Computed values

Crystal; Case; Theory; Remark; Result
amorphous-phase As2Se3; one HF molecule; r2SCAN on r2SCAN+rVV10 geometries; "not checked against measurements; a learned potential made the glass; in some cells a lower path may be missing, or the gas only turns or shifts at the saddle"; "median permeation barrier over 5 cells (highest point on the lowest-barrier path through the glass, relative to the free gas) 0.38 eV; median Ea for diffusion (highest transition state on the easiest route through the glass vs. the most stable site, n = 5 cells) 0.74 eV"
SiN:H (Si-rich, amorphous, H content 13 at.%, model Si52N56H16); one He atom, at one cell's bottleneck, in a ring of 5 Si and 5 N atoms, centred 1.08 Å from the nearest atom of the undisturbed glass, closest contact He to H 1.72 Å; PBE0-D3(BJ) on r2SCAN+rVV10 geometries; "not checked against measurements; the glass is a bond-switching model"; "permeation barrier (highest point on the lowest-barrier path through the glass, relative to the free gas) 1.62 eV; activation energy for diffusion, from the most stable site to the top of the easiest path through the glass 1.63 eV"
amorphous-phase GeO2; one HF molecule, at one cell's bottleneck, in a ring of 11 Ge and 11 O atoms, centred 2.02 Å from the nearest atom of the undisturbed glass, closest contact H to O 1.41 Å; PBE0-D3(BJ) on r2SCAN+rVV10 geometries; "not checked against measurements; a learned potential made the glass"; "permeation barrier (highest point on the lowest-barrier path through the glass, relative to the free gas) 0.41 eV; activation energy for diffusion, from the most stable site to the top of the easiest path through the glass 0.85 eV"
amorphous-phase La2Si2O7; one N2 molecule; r2SCAN+rVV10; "not checked against measurements; a learned potential made the glass; in some cells a lower path may be missing, or what the saddle joins is unconfirmed, or the top is approximate, as no saddle converged, or the barrier is only a lower bound for its path, or one of the path's saddles is unconfirmed, so the barrier may be too low"; "median permeation barrier over 5 cells (highest point on the lowest-barrier path through the glass, relative to the free gas) 2.34 eV; E_perm incl. ZPE (top of easiest path through the glass vs. free gas, median of 5 cells) 2.40 eV"
amorphous-phase HfAl2O5; one N2 molecule, at one cell's bottleneck, in a ring of 4 Al, 2 Hf and 6 O atoms, centred 1.58 Å from the nearest atom of the undisturbed glass, closest contact N to O 2.06 Å; r2SCAN on r2SCAN+rVV10 geometries; "not checked against measurements; a learned potential made the glass; bonds of the glass change; for the intact gas, which may also react with the glass; the gas is partly an ion, which semilocal DFT favours; one of the path's saddles is unconfirmed, so the barrier may be too low; a lower path may be missing"; "permeation barrier (highest point on the lowest-barrier path through the glass, relative to the free gas) 5.87 eV; activation energy for diffusion, from the most stable site to the top of the easiest path through the glass 3.72 eV"
amorphous-phase GeSe; one N2 molecule, at one cell's bottleneck, in a ring of 9 Ge and 6 Se atoms, centred 2.09 Å from the nearest atom of the undisturbed glass, closest contact N to Ge 2.50 Å; rev-vdW-DF2 on r2SCAN+rVV10 geometries; "not checked against measurements; a learned potential made the glass; a lower path may be missing; the top is approximate, as no saddle converged"; "permeation barrier (highest point on the lowest-barrier path through the glass, relative to the free gas) 1.71 eV; activation energy for diffusion, from the most stable site to the top of the easiest path through the glass 1.37 eV"
amorphous CaMgSi2O6; one triplet O2 molecule, at one cell's bottleneck, centred 1.91 Å from the nearest atom of the undisturbed glass, closest contact O to Mg 2.16 Å; PBE0-D3(BJ) on r2SCAN+rVV10 geometries; "not checked against measurements; a learned potential made the glass; bonds of the glass change; the search can miss sites where the gas takes an electron or reacts; what the saddle joins is unconfirmed; one of the path's saddles is unconfirmed, so the barrier may be too low; the top is approximate, as no saddle converged"; "permeation barrier (highest point on the lowest-barrier path through the glass, relative to the free gas) 1.81 eV; activation energy for diffusion, from the most stable site to the top of the easiest path through the glass 1.66 eV"
amorphous-phase Y2O3; one Ar atom, at one cell's bottleneck, in a ring of 5 Y and 5 O atoms, centred 1.61 Å from the nearest atom of the undisturbed glass, closest contact Ar to O 2.66 Å; r2SCAN on r2SCAN+rVV10 geometries; "not checked against measurements; a learned potential made the glass; bonds of the glass change; one of the path's saddles is unconfirmed, so the barrier may be too low; a lower path may be missing"; "permeation barrier (highest point on the lowest-barrier path through the glass, relative to the free gas) 3.96 eV; activation energy for diffusion, from the most stable site to the top of the easiest path through the glass 2.42 eV"
amorphous-phase SnO2; one triplet O2 molecule, at one cell's bottleneck, in a ring of 6 Sn and 6 O atoms, centred 1.28 Å from the nearest atom of the undisturbed glass, closest contact O to O 2.15 Å; PBE0-D3(BJ) on r2SCAN+rVV10 geometries; "not checked against measurements; a learned potential made the glass; bonds of the glass change; the search can miss sites where the gas takes an electron or reacts; a lower path may be missing; the top is approximate, as no saddle converged"; "permeation barrier (highest point on the lowest-barrier path through the glass, relative to the free gas) 4.49 eV; activation energy for diffusion, from the most stable site to the top of the easiest path through the glass 2.46 eV"